Simulation summary

We ran LAK on r²SCAN geometries on MgZnO2 (Pmc21) with Al on 3.12% of the Mg sites (6.6×10²⁰ cm⁻³) (ordered alloy, periodic array of neutral dopants, at the undoped r2SCAN lattice, no spin-orbit coupling) (remark: not checked against measurements) and found that its doping-induced valence band edge shift (aligned at the host cores) is -0.015 eV, its unfolded spectral weight of the valence band maximum is 95 %, its Al contribution to the valence band maximum is 0.0 %, its ΔEC on doping (host-core aligned) is -0.051 eV, its spectral weight PKm(k) of the conduction band edge state is 99 % and its Al contribution to the conduction band minimum is 0.7 %. We ran TASK on r²SCAN geometries on anatase TiO2 (I41/amd) with W on 3.12% of the Ti sites (9.1×10²⁰ cm⁻³) (periodic array of neutral dopants, at the undoped r2SCAN lattice, no spin-orbit coupling) (remark: not checked against measurements) and found that its doping-induced valence band edge shift (aligned at the host cores) is -0.092 eV, its unfolded spectral weight of the valence band maximum is 98 %, its W contribution to the valence band maximum is 0.1 %, its Ev(minority spin) − Ev(majority spin) is -0.001 eV, its ΔEC on doping (host-core aligned) is -0.001 eV and its spectral weight PKm(k) of the conduction band edge state is 91 %. When InAs (F-43m) with B replacing 1.56% of the In atoms (2.8×10²⁰ cm⁻³) (periodically repeated neutral impurity, at the pure host's r2SCAN+rVV10 lattice constants, SOC not included) is calculated with LAK on r²SCAN geometries (remark: not checked against measurements), the doping-induced valence band edge shift (aligned at the host cores) is 0.001 eV, the unfolded spectral weight of the valence band maximum is 98 %, the B contribution to the valence band maximum is 0.1 %, the ΔEC on doping (host-core aligned) is -0.079 eV, the spectral weight PKm(k) of the conduction band edge state is 95 % and the B contribution to the conduction band minimum is 1.5 %. We ran LAK on r²SCAN geometries on Si3Ge (P-4m2) with Tl on 6.25% of the Ge sites (7.5×10²⁰ cm⁻³) (ordered alloy, periodic array of neutral dopants, at the undoped r2SCAN lattice, no spin-orbit coupling) (remark: not checked against measurements) and found that its doping-induced valence band edge shift (aligned at the host cores) is 0.214 eV, its unfolded spectral weight of the valence band maximum is 84 %, its Tl contribution to the valence band maximum is 7.8 %, its ΔEC on doping (host-core aligned) is 0.035 eV, its spectral weight PKm(k) of the conduction band edge state is 97 % and its Tl contribution to the conduction band minimum is 3.5 %. We ran TASK on r²SCAN geometries on Si3Ge (P-4m2) doped with indium to 3.8×10²⁰ cm⁻³ (3.12% of the germanium sites) (non-SOC calculation, ordered alloy host at its undoped r2SCAN lattice constants, periodic neutral impurity array) (remark: not checked against measurements) and found that its doping-induced valence band edge shift (aligned at the host cores) is 0.134 eV, its unfolded spectral weight of the valence band maximum is 85 %, its In contribution to the valence band maximum is 5.9 %, its ΔEC on doping (host-core aligned) is 0.026 eV, its spectral weight PKm(k) of the conduction band edge state is 99 % and its In contribution to the conduction band minimum is 0.8 %. We ran HSE06 on r²SCAN geometries on GaSb (F-43m) with C on 6.25% of the Sb sites (1.1×10²¹ cm⁻³) (periodic array of neutral dopants, at the undoped r2SCAN+rVV10 lattice, no spin-orbit coupling) (remark: not checked against measurements) and found that its doping-induced valence band edge shift (aligned at the host cores) is 0.044 eV, its unfolded spectral weight of the valence band maximum is 91 %, its C contribution to the valence band maximum is 2.1 %, its ΔEC on doping (host-core aligned) is -0.445 eV, its spectral weight PKm(k) of the conduction band edge state is 81 % and its C contribution to the conduction band minimum is 5.0 %. When 4H-SiC (P63mc) with Pb on 2.78% of the Si sites (1.3×10²¹ cm⁻³) (periodic array of neutral dopants, site beside 4 C (hexagonal), at the undoped r2SCAN lattice, site symmetry 3m, no spin-orbit coupling) is calculated with HSE06 on r²SCAN geometries (remark: not checked against measurements; another form is close in energy, and other methods may prefer it), the doping-induced valence band edge shift (aligned at the host cores) is 0.087 eV, the unfolded spectral weight of the valence band maximum is 78 %, the Pb contribution to the valence band maximum is 6.3 %, the ΔEC on doping (host-core aligned) is 0.040 eV, the spectral weight PKm(k) of the conduction band edge state is 97 % and the Pb contribution to the conduction band minimum is 1.7 %. When InAlP2 (P-4m2) doped with zinc to 3.4×10²⁰ cm⁻³ (3.12% of the indium sites) (non-SOC calculation, ordered alloy host at its undoped r2SCAN lattice constants, periodic neutral impurity array) is calculated with LAK on r²SCAN geometries (remark: not checked against measurements), the doping-induced valence band edge shift (aligned at the host cores) is 0.052 eV, the unfolded spectral weight of the valence band maximum is 95 %, the Zn contribution to the valence band maximum is 2.1 %, the ΔEC on doping (host-core aligned) is 0.033 eV, the spectral weight PKm(k) of the conduction band edge state is 100 % and the Zn contribution to the conduction band minimum is 0.5 %. When heavily silicon-doped BP (F-43m, 2.7×10²¹ dopant atoms/cm³ on 6.25% of the phosphorus sites) (neutral dopants in a periodic supercell, undoped r2SCAN lattice parameters, without SOC) is calculated with HSE06 on r²SCAN geometries (remark: not checked against measurements), the doping-induced valence band edge shift (aligned at the host cores) is 0.367 eV, the unfolded spectral weight of the valence band maximum is 93 %, the Si contribution to the valence band maximum is 5.5 %, the ΔEC on doping (host-core aligned) is 0.137 eV, the spectral weight PKm(k) of the conduction band edge state is 99 % and the Si contribution to the conduction band minimum is 2.3 %. When GaAs (F-43m) with Zr on 6.25% of the Ga sites (1.4×10²¹ cm⁻³) (periodic array of neutral dopants, at the undoped r2SCAN lattice, no spin-orbit coupling) is calculated with HSE06 on r²SCAN geometries (remark: not checked against measurements), the doping-induced valence band edge shift (aligned at the host cores) is -0.216 eV, the unfolded spectral weight of the valence band maximum is 90 %, the Zr contribution to the valence band maximum is 5.1 %, the Ev(minority spin) − Ev(majority spin) is 0.019 eV, the ΔEC on doping (host-core aligned) is 0.127 eV and the spectral weight PKm(k) of the conduction band edge state is 87 %. When 1.3×10²¹ cm⁻³ V-doped SiC (polytype 4H, P63mc, C-site dopant fraction 2.78%) (neutral dopants in a periodic supercell, hexagonal site with 4 Si neighbours, lattice fixed at the undoped host's r2SCAN values, site symmetry m, without spin-orbit coupling) is calculated with LAK on r²SCAN geometries (remark: not checked against measurements; another form is close in energy, and other methods may prefer it), the doping-induced valence band edge shift (aligned at the host cores) is -0.122 eV, the unfolded spectral weight of the valence band maximum is 82 %, the V contribution to the valence band maximum is 0.8 %, the Ev(minority spin) − Ev(majority spin) is 0.009 eV, the ΔEC on doping (host-core aligned) is -0.103 eV and the spectral weight PKm(k) of the conduction band edge state is 81 %. When InGaZnO4 (R3m) with Sn on 4% of the Zn sites (4.9×10²⁰ cm⁻³) (crystal with Ga and Zn in separate layers, periodic array of neutral dopants, at the undoped r2SCAN lattice, no spin-orbit coupling) is calculated with LAK on r²SCAN geometries (remark: not checked against measurements), the doping-induced valence band edge shift (aligned at the host cores) is -0.029 eV, the unfolded spectral weight of the valence band maximum is 89 %, the Sn contribution to the valence band maximum is 0.0 %, the ΔEC on doping (host-core aligned) is -0.108 eV, the spectral weight PKm(k) of the conduction band edge state is 96 % and the Sn contribution to the conduction band minimum is 2.6 %. We ran LAK on r²SCAN geometries on InGaZnO4 (R3m) with Re on 11.1% of the Ga sites (1.4×10²¹ cm⁻³) (crystal with Ga and Zn in separate layers, periodic array of neutral dopants, at the undoped r2SCAN lattice, site symmetry m, no spin-orbit coupling) (remark: not checked against measurements; another form is close in energy, and other methods may prefer it) and found that its doping-induced valence band edge shift (aligned at the host cores) is -0.032 eV, its unfolded spectral weight of the valence band maximum is 90 %, its Re contribution to the valence band maximum is 1.1 % and its Ev(minority spin) − Ev(majority spin) is 0.039 eV. We ran LAK on r²SCAN geometries on ZnO in the P63mc structure containing 5.9×10²⁰ scandium impurities per cubic centimeter on 1.39% of the zinc lattice positions (neutral dopants in a periodic supercell, undoped r2SCAN lattice parameters, without SOC) (remark: not checked against measurements) and found that its doping-induced valence band edge shift (aligned at the host cores) is -0.022 eV, its unfolded spectral weight of the valence band maximum is 96 %, its Sc contribution to the valence band maximum is 0.1 %, its ΔEC on doping (host-core aligned) is 0.011 eV, its spectral weight PKm(k) of the conduction band edge state is 99 % and its Sc contribution to the conduction band minimum is 0.6 %. When 2H-MoS2 (P63/mmc) doped on the Mo site to Ti/(Ti + Mo) = 12.5% (2.3×10²¹ cm⁻³) (layered crystal in bulk form, neutral dopant superlattice, r2SCAN+rVV10 cell parameters of the undoped host, SOC excluded) is calculated with LAK on r²SCAN+rVV10 geometries (remark: not checked against measurements), the doping-induced valence band edge shift (aligned at the host cores) is 0.451 eV, the unfolded spectral weight of the valence band maximum is 78 %, the Ti contribution to the valence band maximum is 14 %, the ΔEC on doping (host-core aligned) is 0.147 eV, the spectral weight PKm(k) of the conduction band edge state is 90 % and the Ti contribution to the conduction band minimum is 1.6 %. When heavily sulfur-doped 4H-SiC (P6_3mc) with 1.56% silicon-site substitution (7.6×10²⁰ cm⁻³) (neutral dopants in a periodic supercell, hexagonal site with 4 C neighbours, lattice fixed at the undoped host's r2SCAN values, site symmetry m, without spin-orbit coupling) is calculated with TASK on r²SCAN geometries (remark: not checked against measurements; another form is close in energy, and other methods may prefer it), the doping-induced valence band edge shift (aligned at the host cores) is 0.045 eV, the unfolded spectral weight of the valence band maximum is 86 %, the S contribution to the valence band maximum is 3.6 %, the ΔEC on doping (host-core aligned) is 0.020 eV, the spectral weight PKm(k) of the conduction band edge state is 68 % and the S contribution to the conduction band minimum is 3.3 %. When heavily copper-doped ZnTe (F-43m, 1.1×10²¹ dopant atoms/cm³ on 6.25% of the zinc sites) (periodically repeated neutral impurity, at the pure host's r2SCAN+rVV10 lattice constants, SOC not included) is calculated with LAK on r²SCAN geometries (remark: not checked against measurements), the doping-induced valence band edge shift (aligned at the host cores) is 0.227 eV, the unfolded spectral weight of the valence band maximum is 87 %, the Cu contribution to the valence band maximum is 15 %, the ΔEC on doping (host-core aligned) is 0.074 eV, the spectral weight PKm(k) of the conduction band edge state is 98 % and the Cu contribution to the conduction band minimum is 1.3 %. We ran TASK on r²SCAN geometries on heavily aluminum-doped 4H-SiC (P6_3mc) with 0.781% carbon-site substitution (3.8×10²⁰ cm⁻³) (neutral dopant in a periodic supercell, quasi-cubic site with 4 Si neighbors, undoped r2SCAN lattice parameters, 3m site symmetry, without SOC) (remark: not checked against measurements; another form is close in energy, and other methods may prefer it) and found that its doping-induced valence band edge shift (aligned at the host cores) is -0.043 eV, its unfolded spectral weight of the valence band maximum is 87 %, its Al contribution to the valence band maximum is 0.2 %, its Ev(minority spin) − Ev(majority spin) is 0.005 eV, its ΔEC on doping (host-core aligned) is 0.017 eV and its spectral weight PKm(k) of the conduction band edge state is 98 %.